DFT results

r2SCAN+D3(BJ) gives GePBr in P63mc, no. 186 (at 2 GPa) a lowest q = 0 optical phonon frequency ν_opt (minus sign if imaginary) of -74.14 cm^-1.
HSE predicts that SrAg6Si2 in P4/mmm, no. 123 has a lowest q = 0 optical phonon frequency ν_opt (minus sign if imaginary) of 68.67 cm^-1.
MACE-MPA-0 (machine-learned potential) gives MgZr3C in Pm-3m, no. 221 a lowest q = 0 optical phonon frequency ν_opt (minus sign if imaginary) of 125.0 cm^-1.
SevenNet-0 (machine-learned potential) gives NbSi2C3 in P3m1, no. 156 a lowest q = 0 optical phonon frequency ν_opt (minus sign if imaginary) of 52.82 cm^-1.
GGA-PBEsol predicts that Sc3Ir2Mg3 in P-62m, no. 189 has a lowest q = 0 optical phonon frequency ν_opt (minus sign if imaginary) of 80.07 cm^-1.
SevenNet-0 (machine-learned potential) predicts that ordered Al0.5Ga0.5N in R-3m, no. 166 has a lowest q = 0 optical phonon frequency ν_opt (minus sign if imaginary) of 194.3 cm^-1.
GGA-PBEsol gives Sb2O3 in Pccn, no. 56 (-2.25% uniaxial strain along [001], other dimensions held) a lowest q = 0 optical phonon frequency ν_opt (minus sign if imaginary) of 32.18 cm^-1, a relative permittivity εr (electronic contribution, averaged over directions) of 5.843 and a direction-averaged n(0) of 2.417. Experiment gives unstrained Sb2O3 (valentinite, Pccn) a refractive index of 2.35 (at 589 nm, anisotropic crystal).
SevenNet-l3i5+D3(BJ) (machine-learned potential) gives C4Cl3CoO4Ge in R3, no. 146 (at 0.5 GPa) a lowest q = 0 optical phonon frequency ν_opt (minus sign if imaginary) of 50.72 cm^-1.